Computed values

crystal  case  functional  remark  electronic energy of the adduct (third intermediate) referenced to the infinitely separated reactants [kJ/mol]  ΔE_TS4 for 3-fold H transfer vs. separated reactants [kJ/mol]  ΔE(INT4, adduct) vs. separated reactants [kJ/mol]  TS5 electronic energy for the Si–O scission step referenced to the reactants at infinite separation [kJ/mol]  electronic energy of the product complex relative to the isolated reactants [kJ/mol]
cleavage of the Si–O bond in the Ga silicate model cluster SiF3-OGa(OH)2(H2O) by aqueous HF2⁻  3 further explicit waters, etchant at 1 mol/L, associative path  ωB97M-V/SMD//B3LYP-D4  this method missed its lab check; includes the metal's uptake of water; the metal may hold too few waters; forms with a further bridge, which can be much lower, were left out  -152.0  -98.7  -99.5  -94.5  -100.0